Computed values

YRbTe2 (space group No. 166) | LDA | average electron effective mass: 0.43 m0
ordered Ga0.5Al0.5P (space group No. 115), biaxial ε∥ = -1%, (001) plane | LDA+SOC | average electron effective mass: 0.42 m0
B1 CaSe, P = 6 GPa | PBEsol | average electron effective mass: 0.33 m0
antifluorite Li2Se, uniaxial [001] strain of +1.6% | PBEsol | average electron effective mass: 0.37 m0
Li3Sb (space group No. 225) | PBEsol+D3(BJ) | average electron effective mass: 0.38 m0
cubic BAs (space group No. 216), biaxial ε∥ = -2.4%, (111) plane | GFN1-xTB (tight binding) | average electron effective mass: 0.34 m0
PtHfSi (space group No. 216), biaxial ε∥ = -1.2%, (001) plane | AM05+SOC (remark: doubtful) | average electron effective mass: 1.03 m0
Sn3Si5 (space group P-43m) | PBE | average electron effective mass: 0.17 m0
AlGa2ScN4 (space group No. 65) | PBEsol | average electron effective mass: 0.21 m0
Al4SbAs3 (space group I-42m) | PBE | average electron effective mass: 0.15 m0
YScGa2N4 (space group P4mm), on the lattice of YScIn2N4 | r²SCAN | average electron effective mass: 0.14 m0
MgGeO2 (space group No. 166) | PBEsol | average electron effective mass: 0.51 m0
cristobalite-type BPO4 (space group I-4), at 1.5 GPa | PBEsol | average electron effective mass: 0.57 m0
3C-SiC (space group F-43m), +1.8% shear strain between [001] and [110] | PBE (remark: doubtful) | average electron effective mass: 0.29 m0 [measured: unstrained SiC (zincblende, F-43m): electron mass 0.31 m_e]
InOF (space group No. 166) | LDA | average electron effective mass: 0.20 m0
BiCoTi (space group No. 216) | WC | average electron effective mass: 2.05 m0
RhNaRb2F6 (space group No. 225) | SCAN | average electron effective mass: 1.99 m0
Al2GaPAs2 (space group No. 119) | PW91 (remark: doubtful) | average electron effective mass: 0.15 m0
InP, P = 2 GPa | PBEsol+D3(BJ) | average electron effective mass: 0.07 m0 [measured: InP (F-43m) at ambient pressure: electron mass 0.077 m_e (at Γ)]
MgLiAs (space group No. 216), P = 10 GPa | PBEsol | average electron effective mass: 0.28 m0
B4P3N (space group No. 8) | r2SCAN+rVV10 | average electron effective mass: 0.54 m0
CdTe | PBE | average electron effective mass: 0.05 m0 [measured: electron mass 0.11 m_e (298 K)]
α-quartz SiO2 (space group No. 152), biaxial ε∥ = +1%, (0001) plane | PBE+D3(BJ) | average electron effective mass: 0.51 m0 [measured: SiO2 (amorphous): electron mass 0.5 m_e (film, tunnelling effective mass, thermally grown thin oxide, Fowler-Nordheim tunnelling)]
AlAs, -2.4% biaxial strain parallel to (110), zero out-of-plane strain | PBEsol (remark: doubtful: the result may have an error that comes from the set-up or the analysis) | average electron effective mass: 0.31 m0 [measured: unstrained AlAs (zinc blende, F-43m): electron mass 0.71 m_e (density-of-states)]